Simulation summary

We ran r2SCAN+U on Li9V15O32 (P-1, triclinic) and found that its volume is 10.1 Å³ per atom. We ran r2SCAN+U on Ba2MnSiO6 (Pmc2_1, orthorhombic) and found that its magnetic moment is 0.00 μ_B/atom. When SnRu2Se2I4 (C2/m, monoclinic) is calculated with HSE06, the calculated energy band gap is 0.69 eV. We ran r²SCAN on Y2Pd3Si2 (Pbam, orthorhombic) and found that its magnetic moment is 0.00 μ_B/atom. When CsRa2Br5 (I4/mcm, tetragonal) is calculated with PBE0, the electronic band gap at the PBE0 level is 6.12 eV. We ran r²SCAN on ilmenite sodium bismuthate and found that its electronic dielectric permittivity ε_el (r2SCAN meta-GGA) is 4.01. We ran PBE+U linear response on VReF6 (P4/mmm, tetragonal) (transition: Néel) and found that its Weiss constant θ from linear-response J_ij is -482 K, its magnon bandwidth from linear-response theory is 132 meV and its spin-wave speed c from linear-response exchange parameters is 42.9 km s⁻¹. When Nd2Pd5Bi4As3 (R-3m, rhombohedral) is calculated with the learned potential PET-OMat, at its own relaxed structure and not DFT's, the volume after relaxation with a machine learning potential is 23.63 Å³ per atom, the formation energy from a machine learning potential at its own optimized geometries is -0.598 eV per atom and the machine-learned force field energy above the hull of competing phases at MLFF-optimised geometries is 66 meV atom⁻¹. When V4MnB2P (I4/mcm, tetragonal) is calculated with r²SCAN, the maximum atomic magnetic moment μ_max is 1.88 μB, the saturation magnetization is 0.00 T, the abs((N_↑ − N_↓)/(N_↑ + N_↓)) at E_F is 0.0 % and the energy change from FM to the most stable non-FM ordering is -46.4 meV per magnetic atom. We ran r2SCAN+U+rVV10 on CsMoCl3 (Cmcm, orthorhombic) and found that its volume is 29.5 Å³ per atom. When LiMn2OF3 (I4mm) is calculated with r2SCAN+U, the formation energy is -2.61 eV per atom. We ran r²SCAN on NaOCN (R3m) (remark: without LO-TO splitting) and found that its highest phonon wavenumber at q = 0 (without LO–TO splitting) is 2270 cm^-1. When K5As2O4(N3)3 (P1, triclinic) is calculated with HSE06, the calculated smallest direct gap is 5.42 eV. We ran r2SCAN+rVV10 on AgFeF5 (C2/c, monoclinic) and found that its formation energy is -2.07 eV per atom. We ran r²SCAN on NbCrB4 (P6/mmm, hexagonal) (spin-restricted) and found that its formation energy is -0.48 eV per atom. When La2Se2S (Pnma, orthorhombic) is calculated with HSE06, the calculated energy band gap is 1.29 eV.